| Crystal | Symmetry | Functional | Remark | Result |
|---|---|---|---|---|
| CoNi7Si2Ge2 | Pm | PET-OMat-S (machine-learned potential) | - | VRH shear modulus G 61.51 GPa; E<sub>Hill</sub> 165.9 GPa; Poisson's ratio (Voigt–Reuss–Hill average) 0.349; speed of sound (longitudinal, polycrystalline) 5.705 km/s; polycrystalline shear wave velocity 2.748 km/s; θ<sub>D</sub>^el 408.6 K |
| Ta<sub>3</sub>NiO<sub>8</sub> | Cm, #8 | MACE-MPA-0 (machine-learned potential) | - | VRH shear modulus G 45.79 GPa; E<sub>Hill</sub> 124.9 GPa; Poisson's ratio (Voigt–Reuss–Hill average) 0.364; speed of sound (longitudinal, polycrystalline) 5.357 km/s; polycrystalline shear wave velocity 2.480 km/s; θ<sub>D</sub>^el 348.8 K |
| Ta<sub>2</sub>Pd<sub>3</sub>Au<sub>4</sub> | C2/m, #12 | PET-MAD-S 1.6 (machine-learned potential) | - | VRH shear modulus G 50.16 GPa; E<sub>Hill</sub> 137.5 GPa; Poisson's ratio (Voigt–Reuss–Hill average) 0.371; speed of sound (longitudinal, polycrystalline) 3.832 km/s; polycrystalline shear wave velocity 1.737 km/s; θ<sub>D</sub>^el 229.9 K |
| Hg<sub>2</sub>Cd<sub>2</sub>SeTe<sub>3</sub> | P3m1, #156 | MACE-MPA-0 (machine-learned potential) | - | VRH shear modulus G 12.18 GPa; E<sub>Hill</sub> 32.72 GPa; elastic stiffness coefficient c<sub>11</sub> 53.61 GPa; elastic stiffness coefficient c<sub>12</sub> 31.25 GPa; elastic stiffness coefficient c<sub>13</sub> 21.09 GPa; elastic stiffness coefficient c<sub>33</sub> 58.27 GPa |
| L12 Pt<sub>3</sub>Ge | - | SevenNet-l3i5 (machine-learned potential) | - | VRH shear modulus G 50.53 GPa; E<sub>Hill</sub> 140.6 GPa; elastic stiffness coefficient c<sub>11</sub> 281.1 GPa; elastic stiffness coefficient c<sub>12</sub> 181.2 GPa; elastic stiffness coefficient c<sub>44</sub> 50.91 GPa; Poisson's ratio (Voigt–Reuss–Hill average) 0.391 |
| Sb4GaP3As2 | Cm | PET-MAD-S 1.6 (machine-learned potential) | - | VRH shear modulus G 21.98 GPa; E<sub>Hill</sub> 51.30 GPa; Poisson's ratio (Voigt–Reuss–Hill average) 0.167; speed of sound (longitudinal, polycrystalline) 3.183 km/s; polycrystalline shear wave velocity 2.013 km/s; θ<sub>D</sub>^el 227.1 K |
| CoPd<sub>7</sub>Si<sub>2</sub> | I4/mmm, #139 | MACE-MPA-0 (machine-learned potential) | - | VRH shear modulus G 57.38 GPa; E<sub>Hill</sub> 152.6 GPa; elastic stiffness coefficient c<sub>11</sub> 213.0 GPa; elastic stiffness coefficient c<sub>12</sub> 121.8 GPa; elastic stiffness coefficient c<sub>13</sub> 114.0 GPa; elastic stiffness coefficient c<sub>33</sub> 219.9 GPa |
| LaPtAs | I4<sub>1</sub>md, #109 | MACE-MPA-0 (machine-learned potential) | - | VRH shear modulus G 27.55 GPa; E<sub>Hill</sub> 75.51 GPa; elastic stiffness coefficient c<sub>11</sub> 137.2 GPa; elastic stiffness coefficient c<sub>12</sub> 67.12 GPa; elastic stiffness coefficient c<sub>13</sub> 75.16 GPa; elastic stiffness coefficient c<sub>33</sub> 172.5 GPa |
| Hf<sub>2</sub>Co<sub>3</sub>NiSi<sub>4</sub> | P-4m2, #115 | PET-OMat-S (machine-learned potential) | - | VRH shear modulus G 89.46 GPa; E<sub>Hill</sub> 230.6 GPa; elastic stiffness coefficient c<sub>11</sub> 272.0 GPa; elastic stiffness coefficient c<sub>12</sub> 130.6 GPa; elastic stiffness coefficient c<sub>13</sub> 135.2 GPa; elastic stiffness coefficient c<sub>33</sub> 291.6 GPa |
| K<sub>4</sub>NiPdSe<sub>4</sub> | C2/m, #12 | MACE-MPA-0 (machine-learned potential) | - | VRH shear modulus G 12.85 GPa; E<sub>Hill</sub> 32.95 GPa; Poisson's ratio (Voigt–Reuss–Hill average) 0.282; speed of sound (longitudinal, polycrystalline) 3.318 km/s; polycrystalline shear wave velocity 1.828 km/s; θ<sub>D</sub>^el 200.9 K |
| Cd<sub>2</sub>Zn<sub>3</sub>S<sub>2</sub>Se<sub>3</sub> | Imm2, #44 | PET-OMat-S (machine-learned potential) | - | VRH shear modulus G 22.53 GPa; E<sub>Hill</sub> 59.46 GPa; Poisson's ratio (Voigt–Reuss–Hill average) 0.319; speed of sound (longitudinal, polycrystalline) 4.165 km/s; polycrystalline shear wave velocity 2.146 km/s; θ<sub>D</sub>^el 246.3 K |
| Sc<sub>6</sub>IrCo<sub>5</sub> | Cmmm, #65 | r²SCAN | doubtful | VRH shear modulus G 64.58 GPa; E<sub>Hill</sub> 162.2 GPa; Poisson's ratio (Voigt–Reuss–Hill average) 0.256; speed of sound (longitudinal, polycrystalline) 5.432 km/s; polycrystalline shear wave velocity 3.112 km/s; θ<sub>D</sub>^el 411.0 K |
| CoPt<sub>4</sub>Cu<sub>3</sub> | I4/mmm, #139 | EAM (force field) | - | VRH shear modulus G 55.83 GPa; E<sub>Hill</sub> 153.5 GPa; Poisson's ratio (Voigt–Reuss–Hill average) 0.375; speed of sound (longitudinal, polycrystalline) 4.087 km/s; polycrystalline shear wave velocity 1.830 km/s; θ<sub>D</sub>^el 262.6 K |
| NaHfPO<sub>5</sub> | C2/c, #15 | SevenNet-0+D3(BJ) (machine-learned potential) | - | VRH shear modulus G 41.49 GPa; E<sub>Hill</sub> 105.8 GPa; Poisson's ratio (Voigt–Reuss–Hill average) 0.275; speed of sound (longitudinal, polycrystalline) 5.100 km/s; polycrystalline shear wave velocity 2.841 km/s; θ<sub>D</sub>^el 404.6 K |
| Ti<sub>2</sub>CoAl<sub>5</sub> | P4/mmm, #123 | PET-OMat-S (machine-learned potential) | - | VRH shear modulus G 71.49 GPa; E<sub>Hill</sub> 178.1 GPa; elastic stiffness coefficient c<sub>11</sub> 210.1 GPa; elastic stiffness coefficient c<sub>12</sub> 61.11 GPa; elastic stiffness coefficient c<sub>13</sub> 79.06 GPa; elastic stiffness coefficient c<sub>33</sub> 191.4 GPa |
| CaLuCuS<sub>3</sub> | Cmcm, #63 | MACE-MPA-0 (machine-learned potential) | - | VRH shear modulus G 27.63 GPa; E<sub>Hill</sub> 71.76 GPa; Poisson's ratio (Voigt–Reuss–Hill average) 0.298; speed of sound (longitudinal, polycrystalline) 4.309 km/s; polycrystalline shear wave velocity 2.309 km/s; θ<sub>D</sub>^el 282.8 K |